First-principles data

tetragonal (P42/nmc) ZrO2 with Sr on 6.25% of the cation sites and compensating vacancies on 3.12% of the O sites, clamped to the polar phase's (111) plane at +2% biaxial strain, in its own lowest orientation, one quasi-random Zr30Sr2O62 cell
functional: HSE06 on r2SCAN+rVV10 geometries
remark: not checked against measurements
calculated Eg (counting any defect levels): 5.49 eV

a bilayer of PtSSe (Se-Pt-S from the bottom) on H-MoTe2 in AbA BaC stacking, sites lettered from the bottom, anions in capitals, strained to a common lattice
functional: HSE06 on r2SCAN+rVV10 geometries
remark: not checked against measurements
calculated Eg: 1.37 eV

Zn and W co-doped wurtzite AlN (12.5% and 4.17% of cation sites, respectively), cell relaxed to zero stress, single Al₄₀Zn₆W₂N₄₈ SQS, lowest-energy polarization inversion path found with no imposed uniformity, 48 f.u.
functional: HSE06 on r2SCAN+rVV10 geometries
calculated Eg (at the transition state): 1.88 eV

tetragonal (P42/nmc) Hf0.5Zr0.5O2 with N on 3.12% of the anion sites and compensating vacancies on 1.56% of the O sites, clamped to the polar phase's (111) plane at +2% biaxial strain, in its own lowest orientation, one quasi-random Hf16Zr16O61N2 cell
functional: LDA
remark: not checked against measurements; the tetragonal cell is distorted, and is tetragonal only on average
calculated Eg (counting any defect levels): 3.66 eV

bilayer of WSiGeN4 (N-Si-N-W-N-Ge-N from the bottom) on MoSi2N4 in AbBcBbA BcCaCcB stacking, stacking listed bottom to top, anions in uppercase, layers strained to a common in-plane lattice constant
functional: HSE06 on r2SCAN+rVV10 geometries
remark: not checked against measurements
calculated Eg: 1.95 eV

Zn/W-codoped ZrO₂ in the antipolar Pbca phase, 3.12 cation% Zn and 3.12 cation% W, σ = 0, single SQS configuration, Zr₃₀ZnWO₆₄
functional: HSE06 on r2SCAN+rVV10 geometries
remark: not checked against measurements
calculated Eg (counting any defect levels): 3.88 eV

polar orthorhombic (Pca21) HfO2 with Ce on 6.25% of the cation sites, (001) film at +1% biaxial strain, one quasi-random Hf30Ce2O64 cell, lowest unconstrained path found for polarization reversal in 32 formula units
functional: HSE06 on r2SCAN+rVV10 geometries
calculated Eg (at the transition state): 4.01 eV

polar orthorhombic (Pca21) HfO₂ with Ba on 6.25% of the cation sites and Mo on 6.25% of the cation sites, fully relaxed, one Hf₂₈Ba₂Mo₂O₆₄ SQS, uniform switching through the tetragonal P4_2/nmc structure
functional: HSE06 on r2SCAN+rVV10 geometries
remark: the tetragonal structure is distorted
calculated Eg (at the transition state): 3.38 eV

AlN in the flat-layer P6_3/mmc-type hexagonal structure (planarity imposed), with Li on 12.5% and P on 12.5% of cation sites, σ = 0, single SQS configuration, Al₃₆Li₆P₆N₄₈
functional: r²SCAN
remark: the same calculation in HSE06 missed its lab check
calculated Eg (counting any defect levels): 0.86 eV

Ga-doped wurtzite Zn₀.₆₇Mg₀.₃₃O with Ga on 8.33% of cation sites and charge-compensating vacancies on 4.17% of cation sites, fully relaxed, one Zn₂₆Mg₁₆Ga₄O₄₈ SQS, uniform switching through the layered hexagonal (P6_3/mmc) structure
functional: HSE06 on r2SCAN+rVV10 geometries
calculated Eg (at the transition state): 3.12 eV

La-V co-doped m-ZrO₂ (P21/c), 9.38 cat% La and 9.38 cat% V, σ = 0, single SQS configuration, Zr₂₆La₃V₃O₆₄
functional: HSE06 on r2SCAN+rVV10 geometries
remark: not checked against measurements
calculated Eg (counting any defect levels): 3.55 eV

vacancy-compensated Sr-doped Hf₀.₇₅Zr₀.₂₅O₂ (monoclinic, P21/c) with 3.12% Sr on cation sites and 1.56% vacancies on O sites, σ = 0, single SQS configuration, Hf₂₃Zr₈SrO₆₃
functional: HSE06 on r2SCAN+rVV10 geometries
remark: not checked against measurements
calculated Eg (counting any defect levels): 5.27 eV

polar orthorhombic (Pca21) Hf0.5Zr0.5O2 with Gd on 12.5% of the cation sites and compensating vacancies on 3.12% of the O sites, (111) film at 0% biaxial strain, one quasi-random Hf14Zr14Gd4O62 cell, lowest unconstrained path found for polarization reversal in 32 formula units
functional: HSE06 on r2SCAN+rVV10 geometries
remark: 4f levels left out
calculated Eg (at the transition state): 4.87 eV

C-substituted t-phase Hf₀.₅Zr₀.₅O₂ (space group P42/nmc), 1.56% of anion sites C, 1.56% of O sites vacant for charge compensation, σ = 0, single SQS configuration, Hf₁₆Zr₁₆CO₆₂
functional: HSE06
remark: not checked against measurements; the tetragonal cell is distorted, and is tetragonal only on average
calculated Eg (counting any defect levels): 4.09 eV

antipolar orthorhombic (Pbca) Hf0.5Zr0.5O2 with Gd on 6.25% of the cation sites and compensating vacancies on 1.56% of the O sites, clamped to the polar phase's (001) plane at +2% biaxial strain, in its own lowest orientation, one quasi-random Hf15Zr15Gd2O63 cell
functional: HSE06 on r2SCAN+rVV10 geometries
remark: not checked against measurements; 4f levels left out
calculated Eg (counting any defect levels): 5.07 eV

Ca and Ge co-doped wurtzite GaN (12.5% and 12.5% of cation sites, respectively), σ = 0, single SQS configuration, Ga₃₆Ca₆Ge₆N₄₈
functional: LDA
remark: the same calculation in HSE06 missed its lab check
calculated Eg (counting any defect levels): 1.13 eV